Calculated properties

ordered NiGe0.5Si0.5 (space group Pmc2_1); MACE-MPA-0 (machine-learned potential); Hill shear modulus: 66.93 GPa; polycrystalline Young's modulus (Hill): 174.5 GPa
Au4Al5Zn3 (space group P-42m), neutral Al vacancy (site 1 of 4), 24 atoms per supercell; DFT (r2SCAN); N(E) within ~0.4 eV of EF: 0.319 states/eV per atom
ZrWS4 (space group P-6m2), vanadium-on-Zr substitution, on 1 of 4 sublattice sites; PET-OMat-S (machine-learned potential) (remark: doubtful: it includes the strain energy of another functional's geometry); substitution energy E_sub: 1.21 eV
CsRbPtI6 (space group F-43m); DFT (LDA); E_mix (ref. Rb2PtI6 and Cs2PtI6, both Fm-3m): 0.526 meV atom⁻¹
LiPdAl2 (space group Fm-3m), Ni substituting for Pd, 25% Ni; DFT (r2SCAN); lattice parameter along the a axis: 6.003 Å; avg. dopant–NN distance (8 neighbors): 2.529 Å; change in average atomic volume: -2.731 %
CuCrBr4 (space group P2/m), nanosheet, 2 ML; rVV10; N(E) within ~0.2 eV of EF: 0.507 states/eV per atom; spin polarization P close to the Fermi level: 87.54 %; largest atomic spin magnetic moment: 2.857 Bohr magnetons
ordered NiSn0.125Ge0.125Si0.75 (space group Amm2); MACE-MPA-0 (machine-learned potential) (remark: doubtful: it relaxed to a cell whose proportions differ from the given one's by over 8%); enthalpy of formation: -0.33 eV/atom
β-iron monoboride, (001) surface, 5.9-Å-thick slab; MACE-MPA-0 (machine-learned potential); γ_surf: 2.80 J/m2
ordered Si0.5Ge2.5N4 (space group Pm); PBEsol+D3 (remark: doubtful: it includes the strain energy of another functional's geometry); E_mix (ref. Si3N4 and Ge3N4, both P63/m): 11.17 meV atom⁻¹
TiVO4 (space group I-4m2), (100) surface, 7.5 Å film; DFT (PBE); vacuum work function: 4.65 eV
Al4N2SbP (space group Pm); DFT (PBE); lattice parameter along the a axis: 5.848 Å; b-axis length: 3.554 Å; lattice parameter c: 6.360 Å
AuTlI4 (space group P2_1/c); DFT (PBE) (remark: doubtful: the gap is so narrow that the bands may be crossed or inverted); calculated minimum direct band gap: 0.111 eV